First-principles data

r2SCAN meta-GGA run on amorphous In-Ga-Zn oxide (In:Ga:Zn = 1:4:1), In atom (bonded to 6 O; to 5 O without the defect; 3.84 Å from the defect) at an O vacancy (charge 0; the missing O was bonded to 1 In, 1 Ga and 1 Zn; nearest metals Ga at 1.5 Å, In at 1.8 Å, Zn at 2.5 Å, Ga at 3.3 Å and Ga at 3.5 Å) (remark: such values missed their lab check, which had only other elements; a learned potential made the glass) finished: indium-115 quadrupolar coupling C_Q = 190 MHz, asymmetry ηQ of the quadrupole coupling tensor = 0.71
rev-vdW-DF2 run on reaction Al(CH3CH(CH2)CH3)Cl2* → Al(CH3CH(CH2)CH3)Cl* + Cl* on Al/Cu-terminated η2-CuAl(001) (axes b < c < a) finished: transition-state Al–Cl bond length for the bond being broken = 4.62 angstrom, modulus of the imaginary harmonic frequency of the transition structure on a rigid slab = 27 cm⁻¹, Bader charge on the adsorbate in the transition state (net) = -0.69 e, zero-point energy correction to the forward activation energy = -0.02 eV